Computed values

* amorphous indium gallium oxide with an atomic In:Ga ratio of 1:1, In atom (bonded to 5 O; 3.39 Å from the defect) at an O vacancy holding one H (charge +1; as H on metal; the missing O was bonded to 2 In and 2 Ga; nearest metals Ga at 2.1 Å, In at 2.2 Å, Ga at 2.4 Å, In at 2.9 Å and In at 3.4 Å): DFT (r2SCAN) (remark: not checked against measurements; a learned potential made the glass; the structure isn't a minimum in HSE06; without the cell's charged background, about 0.2 eV higher per unit of positive charge; with the core hole its sign may differ) initial-state In 1s binding-energy shift (relative to its element's mean in the defect-free film) 0.19 eV, initial-state In 1s binding-energy shift (relative to the same atom without the defect) 0.03 eV
* amorphous InGaZnO_x (In/Ga/Zn molar ratio 4/1/1), In atom (bonded to 4 O and 1 H; to 5 O without the defect; 2.04 Å from the defect) at an O vacancy holding two H (charge 0; as two H on metals; the missing O was bonded to 4 In; nearest metals In at 2.1 Å, In at 2.2 Å, In at 2.3 Å, In at 2.4 Å and Ga at 3.2 Å): DFT (r2SCAN) (remark: not checked against measurements; a learned potential made the glass; with the core hole its sign may differ) initial-state In 1s binding-energy shift (relative to its element's mean in the defect-free film) 0.46 eV, initial-state In 1s binding-energy shift (relative to the same atom without the defect) 0.20 eV
* amorphous indium zinc oxide with an atomic In:Zn ratio of 1:3, In atom (bonded to 5 O; 3.13 Å from the defect) at interstitial H (charge -1; as H on metal; nearest metals Zn at 1.6 Å, Zn at 1.7 Å, In at 3.0 Å, Zn at 3.0 Å and In at 3.1 Å): DFT (r2SCAN) (remark: not checked against measurements; a learned potential made the glass; the structure isn't a minimum in HSE06; usually not the lowest form at this charge; without the cell's charged background, about 0.2 eV higher per unit of positive charge; with the core hole its sign may differ) initial-state In 1s binding-energy shift (relative to its element's mean in the defect-free film) -0.42 eV, initial-state In 1s binding-energy shift (relative to the same atom without the defect) -0.08 eV
* amorphous In-Ga-Zn oxide (In:Ga:Zn = 5:1:6), In atom (bonded to 5 O; 3.35 Å from the defect) at an O vacancy with one H 2.4 Å away (charge -1; as H on metal; the missing O was bonded to 1 In and 2 Zn; the metals nearest to the vacant site are Zn at 1.5 Å, Zn at 1.6 Å, In at 2.4 Å, Zn at 2.8 Å and Zn at 2.9 Å): DFT (r2SCAN) (remark: not checked against measurements; a learned potential made the glass; it may ionize in a larger cell; metals trap two of the electrons, and in HSE06 such forms are almost never as stable as charge +1; without the cell's charged background, about 0.2 eV higher per unit of positive charge; with the core hole its sign may differ) initial-state In 1s binding-energy shift (relative to its element's mean in the defect-free film) -0.18 eV, initial-state In 1s binding-energy shift (relative to the same atom without the defect) 0.17 eV
* amorphous InGaZnO_x (In/Ga/Zn molar ratio 3/2/1), In atom (with a share of the trapped electrons; neighbours O at 2.10, 2.20 and 2.21 Å; nearest metal Ga at 2.74 Å; 2.1 Å from the defect) at an O vacancy holding one H (charge -1; as H on metal; the missing O was bonded to 2 In and 2 Ga; nearest metals Ga at 1.6 Å, In at 2.1 Å, Ga at 2.2 Å, In at 2.8 Å and Zn at 3.4 Å): DFT (r2SCAN) (remark: not checked against measurements; a learned potential made the glass; it may ionize in a larger cell; metals trap two of the electrons, and in HSE06 such forms are almost never as stable as charge +1; without the cell's charged background, about 0.2 eV higher per unit of positive charge; with the core hole its sign may differ) initial-state In 1s binding-energy shift (relative to its element's mean in the defect-free film) 0.25 eV, initial-state In 1s binding-energy shift (relative to the same atom without the defect) -0.15 eV
* amorphous InGaZnO_x (In/Ga/Zn molar ratio 1/2/1), In atom (neighbours O at 2.06, 2.12, 2.18, 2.31 and 2.63 Å; H at 1.76 Å; nearest metal Ga at 3.12 Å; 1.76 Å from the defect) at an O vacancy with two H 2.2 and 4.7 Å away (charge +2; as one H on metal and a hydroxyl; the missing O was bonded to 2 In, 1 Ga and 1 Zn; the metals nearest to the vacant site are Zn at 2.0 Å, Ga at 2.1 Å, In at 2.5 Å, In at 2.9 Å and Ga at 3.2 Å): DFT (r2SCAN) (remark: not checked against measurements; a learned potential made the glass; without the cell's charged background, about 0.2 eV higher per unit of positive charge; with the core hole its sign may differ) initial-state In 1s binding-energy shift (relative to its element's mean in the defect-free film) 0.20 eV, initial-state In 1s binding-energy shift (relative to the same atom without the defect) 0.28 eV
* amorphous indium gallium oxide with an atomic In:Ga ratio of 1:2, In atom (neighbours O at 2.04, 2.12, 2.15 and 2.30 Å; H at 1.81 Å; nearest metal Ga at 3.25 Å; 1.81 Å from the defect) at interstitial H (charge -1; as H on metal; nearest metals In at 1.8 Å, In at 1.9 Å, Ga at 2.6 Å, Ga at 3.0 Å and Ga at 3.1 Å): DFT (r2SCAN) (remark: not checked against measurements; a learned potential made the glass; usually not the lowest form at this charge; includes a lasting rearrangement of the glass; without the cell's charged background, about 0.2 eV higher per unit of positive charge; with the core hole its sign may differ) initial-state In 1s binding-energy shift (relative to its element's mean in the defect-free film) 0.26 eV, initial-state In 1s binding-energy shift (relative to the same atom without the defect) 0.02 eV
* amorphous indium zinc oxide with an atomic In:Zn ratio of 5:1, In atom (bonded to 6 O; 3.45 Å from the defect) at interstitial H (charge +1; as a hydroxyl; nearest metals In at 2.6 Å, In at 2.6 Å, In at 2.6 Å, In at 2.8 Å and In at 3.4 Å): DFT (r2SCAN) (remark: not checked against measurements; a learned potential made the glass; without the cell's charged background, about 0.2 eV higher per unit of positive charge; with the core hole its sign may differ) initial-state In 1s binding-energy shift (relative to its element's mean in the defect-free film) 0.28 eV, initial-state In 1s binding-energy shift (relative to the same atom without the defect) 0.00 eV
* amorphous InGaZnO_x (In/Ga/Zn molar ratio 1/3/2), In atom (bonded to 6 O; 3.98 Å from the defect) at an O vacancy with one H 3.6 Å away (charge -1; as H on metal; the missing O was bonded to 1 Ga and 3 Zn; the metals nearest to the vacant site are Zn at 1.2 Å, Ga at 1.6 Å, Zn at 2.4 Å, Ga at 3.0 Å and Ga at 3.5 Å): DFT (r2SCAN) (remark: not checked against measurements; a learned potential made the glass; metals trap two of the electrons, and in HSE06 such forms are almost never as stable as charge +1; without the cell's charged background, about 0.2 eV higher per unit of positive charge; with the core hole its sign may differ) initial-state In 1s binding-energy shift (relative to its element's mean in the defect-free film) 0.57 eV, initial-state In 1s binding-energy shift (relative to the same atom without the defect) 0.11 eV
* amorphous indium gallium oxide with an atomic In:Ga ratio of 3:1, In atom (bonded to 6 O; 3.69 Å from the defect) at interstitial H (charge -1; as H on metal; nearest metals In at 1.8 Å, In at 1.9 Å, In at 2.9 Å, In at 3.2 Å and In at 3.3 Å): DFT (r2SCAN) (remark: not checked against measurements; a learned potential made the glass; usually not the lowest form at this charge; without the cell's charged background, about 0.2 eV higher per unit of positive charge; with the core hole its sign may differ) initial-state In 1s binding-energy shift (relative to its element's mean in the defect-free film) -0.85 eV, initial-state In 1s binding-energy shift (relative to the same atom without the defect) -0.06 eV
* amorphous InGaZnO_x (In/Ga/Zn molar ratio 10/1/1), In atom (bonded to 6 O; 3.56 Å from the defect) at interstitial H (charge +1; as a hydroxyl; nearest metals Zn at 2.5 Å, In at 2.7 Å, In at 2.8 Å, In at 2.8 Å and In at 3.4 Å): DFT (r2SCAN) (remark: not checked against measurements; a learned potential made the glass; without the cell's charged background, about 0.2 eV higher per unit of positive charge; with the core hole its sign may differ) initial-state In 1s binding-energy shift (relative to its element's mean in the defect-free film) -0.22 eV, initial-state In 1s binding-energy shift (relative to the same atom without the defect) -0.10 eV
* amorphous In-Ga-Zn oxide (In:Ga:Zn = 3:1:1), In atom (bonded to 5 O; 3.54 Å from the defect) at an O vacancy (charge +2; the missing O was bonded to 3 In; nearest metals In at 2.2 Å, In at 2.5 Å, In at 3.1 Å, Ga at 3.5 Å and In at 3.5 Å): DFT (r2SCAN) (remark: not checked against measurements; a learned potential made the glass; without the cell's charged background, about 0.2 eV higher per unit of positive charge; with the core hole its sign may differ) initial-state In 1s binding-energy shift (relative to its element's mean in the defect-free film) 0.01 eV, initial-state In 1s binding-energy shift (relative to the same atom without the defect) 0.09 eV